| Compound | Case | Method | Remark | Result |
|---|---|---|---|---|
| zinc blende SiGe | substitutional Ag impurity at the Si site (Ag_{Si}), an ordered alloy, charge -1, spin 1, about C3v symmetry, nucleus: Ge with 4 Si at 2.40 to 2.41 Å, 6.05 Å from the atom with the most spin, mean of 6 alike | DD-PBE0 on HSE06 geometries | the ground state is unsure | net unpaired spin inside the atomic Voronoi polyhedron 0.032 electrons |
| a-InZnO (In:Zn = 1:2) | O atom (bonded to 1 In and 3 Zn; 2.89 Å from the defect) at interstitial H (charge -1; as a hydroxyl; nearest metals Zn at 2.2 Å, Zn at 2.2 Å, Zn at 2.6 Å, In at 2.7 Å and In at 2.9 Å) | LAK on r2SCAN geometries | such values missed their lab check; a learned potential made the glass; it may ionize in a larger cell; metals trap two of the electrons, and in HSE06 such forms are almost never as stable as charge +1 | C_Q (e²qQ/h) of ¹⁷O -2.23 MHz |